Simulation summary

- chalcopyrite BeSiAs2: HSE06+D3 computed smallest direct gap 1.56 eV, computed band gap in the presence of spin-orbit coupling 1.45 eV, density ρ 4.28 g/cc, energy above the lowest-energy combination of other phases -117 meV per atom